DFT results

Task: estimate the AM05 result for Hf substituting for Y in YScSb2 (R-3m) (1 in 7).
Answer: density of states within about 0.4 eV of the Fermi level 0.221 states/eV per atom

Task: estimate the r2SCAN+SOC result for bismuth replacing tellurium in kotulskite (palladium monotelluride) (1 in 16).
Answer: density of states within about 0.4 eV of the Fermi level 0.482 states/eV per atom

Task: estimate the vdW-DF2 result for rhombohedral La3Ir2 (R-3).
Answer: density of states within about 0.4 eV of the Fermi level 0.820 states/eV per atom

Q: What does r2SCAN+rVV10 give for a neutral missing aluminum atom (next to 8 Al and 4 Cu) in tetragonal IrCuAl6 (P4/mmm) (32-atom cell)?
A: The density of states within about 0.4 eV of the Fermi level is 0.383 states/eV per atom.

Q: What does r2SCAN+D3(BJ)-ATM give for trigonal CaMgZn2Al2 (P-3m1)?
A: The density of states within about 0.4 eV of the Fermi level is 0.346 states/eV per atom.

Task: estimate the r2SCAN result for fluorine replacing oxygen (next to 2 Ir and 1 Ru) in orthorhombic RuIrO4 (Cmmm) (1 in 16).
Answer: density of states within about 0.4 eV of the Fermi level 0.463 states/eV per atom

Q: What does PBEsol give for trigonal Co2GaGe2 (P-3m1)?
A: The density of states within about 0.4 eV of the Fermi level is 0.405 states/eV per atom.

Task: estimate the r2SCAN result for tetragonal MoRh2Co (I4/mmm).
Answer: density of states within about 0.4 eV of the Fermi level 0.670 states/eV per atom, spin polarisation near the Fermi level -16.10 % and largest spin moment on one atom 1.861 μB

Task: estimate the optB88-vdW result for Y substituting for Sr in SrPdAg4 (F-43m) (1 in 4) (remark: doubtful: the average over energy may be far from the value at the Fermi level itself, and can even change the other way).
Answer: density of states within about 0.4 eV of the Fermi level 0.333 states/eV per atom

Task: estimate the GAM result for nickel replacing germanium in tetragonal tungsten digermanide (I4/mmm) (5.56% Ni).
Answer: density of states within about 0.4 eV of the Fermi level 0.363 states/eV per atom

Task: estimate the LDA+U result for germanium replacing tantalum (site 2 of 2) in 6R-tantalum(IV) selenide (1 in 8).
Answer: density of states within about 0.4 eV of the Fermi level 0.510 states/eV per atom

Q: What does PBEsol give for Si substituting for Ga in PdGaO2 (P63/mmc) (25% Si)?
A: The density of states within about 0.4 eV of the Fermi level is 0.285 states/eV per atom.

Task: estimate the r2SCAN+SOC result for strontium replacing rhodium in hexagonal WRh3 (P63/mmc) (8.33% Sr).
Answer: density of states within about 0.4 eV of the Fermi level 0.745 states/eV per atom

Q: What does r2SCAN+rVV10 give for aluminum replacing iron in tetragonal BaFe2C2 (I4/mmm) (1 in 10)?
A: The density of states within about 0.4 eV of the Fermi level is 0.588 states/eV per atom.

Q: What does HSEsol give for a neutral hydrogen interstitial in trigonal Hf2Zr2TaS10 (P-3m1) (45-atom cell)?
A: The density of states within about 0.4 eV of the Fermi level is 0.256 states/eV per atom.

Q: What does rVV10 give for neutral antisite selenium on the platinum sublattice in trigonal TaPtSe2Te2 (P-3m1) (24-atom cell)?
A: The density of states within about 0.4 eV of the Fermi level is 0.425 states/eV per atom.